Simulation summary

| crystal | case | method | remark | binding energy (positive if bound) relative to interstitial F 8.0 Å into the In0.5Ga0.5As (Fermi level at the VBM of In0.5Ga0.5As) [eV] |
|---|---|---|---|---|
| arsenic dangling-bond site (2 Ga + 1 In back bonds) with extra F near the interface that Al$_{2}$O$_{3}$ forms with the (110) surface of In$_{0.5}$Ga$_{0.5}$As | 1.0 Å into the In0.5Ga0.5As from interface 2, the lower (110) face of In0.5Ga0.5As against Al2O3 | r²SCAN | one site in one model; the site was built around H, so may be tight; a lower structure may be missing; the passivant doesn't stay bonded at the defect; the defect moves or rebonds away from this site; its depth differs with its charge; not checked against measurements | 0.15 |